Computed values

Compound	Case	Method	Remark	Result
an isolated pair of neutral Sc and Ba atoms	lowest electronic state found, relative to the separate atoms	scalar-relativistic PBE0	not checked against measurements	interatomic potential at 2 Å 3.995 eV; interatomic potential at 2.2 Å 1.644 eV; interatomic potential at 2.4 Å 0.496 eV; interatomic potential at 2.6 Å -0.041 eV
O vacancy near the interface of monoclinic HfO<sub>2</sub> with its (001) face on amorphous SiO<sub>2</sub>	3.4 Å into the monoclinic HfO2 from interface 1, at a site bonded to 3 Hf	HISS	one site in one model; a metastable level in HSE06; a nearby site is lower; a lower state of another sort isn't counted; the same calculation in HSE06 missed its lab check	(+1/0) charge transition level above the VBM of monoclinic HfO<sub>2</sub> 4.70 eV